| Formula | Space group | Case | Functional | Average outward breathing displacement of the defect's nearest neighbours [Å] | Largest atomic shift in the host crystal [Å] |
|---|---|---|---|---|---|
| tetragonal As2BaMg2 | I4/mmm, no. 139 | neutral Vac(As), 45-atom supercell | r2SCAN | 0.005 | 0.160 |
| CaAgAl6 | P4/mmm | neutral Ca vacancy, 32-atom cell | r2SCAN | -0.026 | 0.068 |
| trigonal S3TeVW | P3m1, no. 156 | neutral Va(S) (site 5 of 6), 36-atom supercell | rVV10 | 0.325 | 1.657 |
| Al4N3P | Cmc21 | neutral N vacancy (site 1 of 2), 48-atom cell | HSE06 | 0.031 | 0.253 |
| monoclinic Ga5Mg | C2/m, no. 12 | neutral Vac(Mg), 36-atom supercell | r2SCAN | -0.110 | 0.151 |
| tetragonal Cu2MgY2 | P4/mbm, no. 127 | neutral Mg(Y), 30-atom supercell | r2SCAN | -0.082 | 0.090 |
| monoclinic Al2Ga5N8Sc | Cm, no. 8 | neutral Vac(N) (site 1 of 8), 32-atom supercell | r2SCAN | -0.051 | 0.118 |
| orthorhombic Al2GaInP4 | P2221, no. 17 | neutral P(In), 32-atom supercell | r2SCAN | -0.110 | 0.132 |